Calculated properties

Ir6NiGa5 (Immm), (001) surface, 19.1 Å slab by PET-OMat-S (machine-learned potential) => surface formation energy 1.31 J/m²
Sc2Te3 (R-3c), (0001) surface, 9.9 Å film by DFT-HSE06 => surface formation energy 0.02 J/m²
vacancy-ordered double perovskite cesium hexachlorotellurate (Fm-3m), (111) surface, 6.0 Å slab by PET-OMat-S (machine-learned potential) => surface formation energy 0.04 J/m²
ZnTiO3 (zinc metatitanate) (Cmc21), (010) surface, 13.7 Å slab by r²SCAN+rVV10 => surface formation energy 0.83 J/m²
SrYAgSTe2 (Cmcm), (010) surface, 7.1 Å slab by DFT-HSE06 => surface formation energy 0.47 J/m²
KBiSeTe (R3m), (11-20) surface, 4.4 Å slab by DFT-r2SCAN => surface formation energy 0.22 J/m²
Ga4AlAs5 (Cm), (010) surface, 4.0 Å film by DFT-PBEsol => surface formation energy 0.59 J/m²
Y2Sc3GaN6 (C2/m), (100) surface, 6.9 Å slab by vdW-DF2 (remark: doubtful: it includes the strain energy of another functional's geometry) => surface formation energy 0.84 J/m²
Pt8In (I4/mmm), (100) surface, 16.8 Å slab by DFT-r2SCAN => surface formation energy 2.11 J/m²
Mg2NiSi (P63/mmc), (10-10) surface, 3.5 Å slab by HSE12s (remark: doubtful: it includes the strain energy of another functional's geometry) => surface formation energy 1.15 J/m²
TiAl2 (Pmmn), (100) surface, 7.7 Å film by PET-OMat-S (machine-learned potential) => surface formation energy 1.41 J/m²
CaRhSi (P4/nmm), (100) surface, 10.2 Å slab by mBEEF (remark: doubtful: it includes the strain energy of another functional's geometry) => surface formation energy 1.19 J/m²
PtAu (Cmmm), (100) surface, 6.9 Å slab by PET-MAD-S 1.6 (machine-learned potential) => surface formation energy 1.87 J/m²
ZnWO4 (P21/c), (001) surface, 7.7 Å film by HISS (remark: doubtful: it includes the strain energy of another functional's geometry) => surface formation energy 0.94 J/m²
ScInAl2N4 (P3m1), (11-20) surface, 5.0 Å slab by PET-OMat-S (machine-learned potential) => surface formation energy 1.50 J/m²
AgCuSn (I4/mmm), (100) surface, 4.1 Å slab by DFT-PBEsol => surface formation energy 0.92 J/m²